First-principles data

r²SCAN+rVV10 gives the etch step (*O)2Si(OH)2 + HF(g) + HF(g) → (*O)2SiF(OH) + HF(g) + H2O(g) (HF replacing OH, with a second HF as the proton's relay) on amorphous SiO<sub>2</sub> with an OH coverage of 4.1 nm⁻² (one Si at the site coordinated before the step to O at 1.60, 1.63, 1.64 and 1.64 Å, 1.45 nm² simulation cell) (remark: one patch of a glass that a learned potential made; one site of one small amorphous model; the surface is metastable, as it has a lower form) an equilibrium length of the newly formed Si-F bond in the optimized product structure of 1.58 Å.